Calculated properties

| Formula | Symmetry | System | Theory | Remark | Result |
|---|---|---|---|---|---|
| ScPdAg | Cmcm | - | optB88-vdW | - | electronic DOS in a window of about ±0.4 eV centered on the Fermi energy 0.496 states/eV per atom |
| Ru7Ir3 | P-6m2 | substitutional Cu impurity at the Ru site (Cu_Ru) (site 1 of 4), 4.76% Cu doping | r2SCAN+rVV10 | - | electronic DOS in a window of about ±0.4 eV centered on the Fermi energy 0.859 states/eV per atom |
| VIr3 | Pm-3m | In substituting for V, 1 in 8 | SCAN+rVV10 | - | electronic DOS in a window of about ±0.4 eV centered on the Fermi energy 0.561 states/eV per atom |
| LaIrAuAl5 | Imm2 | neutral Ir vacancy, 32-atom cell | DFT-PBEsol | - | electronic DOS in a window of about ±0.4 eV centered on the Fermi energy 0.349 states/eV per atom |
| LaYTe2O2 | Aea2 | - | DFT-PBEsol | - | electronic DOS in a window of about ±0.4 eV centered on the Fermi energy 0.226 states/eV per atom; mixing energy relative to LaTeO and YTeO in the Cmce structure 10.77 meV/atom |
| TiSb | P213 | - | DFT-r2SCAN | - | electronic DOS in a window of about ±0.4 eV centered on the Fermi energy 0.558 states/eV per atom |
| Co4PtNi15 | P4/mmm | - | DFT (LDA) | - | electronic DOS in a window of about ±0.4 eV centered on the Fermi energy 1.459 states/eV per atom; spin polarization P close to the Fermi level -60.81 %; maximum site-projected spin moment 1.680 μ_B |
| L11 PtCu | - | substitutional Sn impurity at the Pt site (Sn_Pt), 1/16 substitution | DFT-r2SCAN | - | electronic DOS in a window of about ±0.4 eV centered on the Fermi energy 0.468 states/eV per atom |
| Sc4PSe2S | P2/m | - | vdW-DF-cx | - | electronic DOS in a window of about ±0.4 eV centered on the Fermi energy 0.471 states/eV per atom |
| Ba2Au4AlGe3 | P-4m2 | Sr substituting for Ba, 25% Sr | r2SCAN+SOC | - | electronic DOS in a window of about ±0.4 eV centered on the Fermi energy 0.406 states/eV per atom |
| TiBi | P213 | - | vdW-DF-C09 | - | electronic DOS in a window of about ±0.4 eV centered on the Fermi energy 0.735 states/eV per atom |
| MgLaCu2Si2 | C2/m | Ag substituting for Cu, 1 in 8 | HSEsol | - | electronic DOS in a window of about ±0.4 eV centered on the Fermi energy 0.295 states/eV per atom |
| NbRh3 | Pm-3m | Ca substituting for Nb, 12.5% Ca | DFT-r2SCAN | - | electronic DOS in a window of about ±0.4 eV centered on the Fermi energy 0.649 states/eV per atom |
| Sr4Pd8BiSb3 | Fmm2 | - | vdW-DF-C09 | - | electronic DOS in a window of about ±0.4 eV centered on the Fermi energy 0.443 states/eV per atom |
| L12 TiPt3 | Pm-3m | Sc substituting for Pt, 8.33% Sc | DFT-r2SCAN | doubtful | electronic DOS in a window of about ±0.4 eV centered on the Fermi energy 0.793 states/eV per atom |
| YZrSe3 | P-1 | neutral Y vacancy defect (v_Y), simulation box of 30 atoms | DFT-PBEsol | - | electronic DOS in a window of about ±0.4 eV centered on the Fermi energy 0.365 states/eV per atom |